DFT results

| Compound | Space group | Case | Functional | Result |
|---|---|---|---|---|
| Ga2BaSe4 | Cccm, no. 66 | at 600 K | r²SCAN+rVV10 | median group velocity of heat-carrying phonons along the direction of lowest thermal conductivity 1.3 km s⁻¹; median lifetime of heat-carrying phonons along the direction of lowest thermal conductivity 11 ps |
| NiPtO4 | Cmmm | at 600 K | r²SCAN+U | median group velocity of heat-carrying phonons along the direction of lowest thermal conductivity 1.9 km s⁻¹; median lifetime of heat-carrying phonons along the direction of lowest thermal conductivity 12 ps |
| RbDyS2O8 | Pnna, no. 52 | at 600 K | r2SCAN | median speed of the phonons responsible for heat conduction along the easiest heat-flow direction 1.9 km s⁻¹; κ-weighted median phonon lifetime for transport along the most conductive direction 3.5 ps |
| Ta2MnSe4 | C2/m, no. 12 | at 300 K | r2SCAN | median speed of the phonons responsible for heat conduction along the easiest heat-flow direction 1.5 km s⁻¹; κ-weighted median phonon lifetime for transport along the most conductive direction 8.2 ps |
| BiSrSbO6 | P-31c, no. 163 | at 600 K | r2SCAN | median group velocity of heat-carrying phonons along the direction of lowest thermal conductivity 1.6 km s⁻¹; median lifetime of heat-carrying phonons along the direction of lowest thermal conductivity 8.3 ps |
| CuCrHfS4 | Cm | at 600 K | r2SCAN | median speed of the phonons responsible for heat conduction along the easiest heat-flow direction 2.0 km s⁻¹; κ-weighted median phonon lifetime for transport along the most conductive direction 8.2 ps |
| Ti(AsO4)F | C2/c | at 300 K | r2SCAN | median group velocity of heat-carrying phonons along the direction of lowest thermal conductivity 1.6 km s⁻¹; median lifetime of heat-carrying phonons along the direction of lowest thermal conductivity 5.1 ps |
| SnP2Se6 | R3, no. 146 | at 600 K | r²SCAN+rVV10 | median speed of the phonons responsible for heat conduction along the easiest heat-flow direction 1.6 km s⁻¹; κ-weighted median phonon lifetime for transport along the most conductive direction 9.4 ps |